Computed values

r²SCAN predicts that the In2RhLi (331) surface in Fm-3m has a surface energy of 1.0 J/m².
r²SCAN predicts that the (211) surface of ScAu2Al in Fm-3m has a surface energy of 1.2 J/m².
r²SCAN predicts that the ordered ZnTe0.0625S0.9375 (321) surface in I-43m has a surface energy of 0.8 J/m².
r2SCAN+rVV10 gives the AuSr2O2I (10-17) surface in R-3m a surface energy of 0.6 J/m².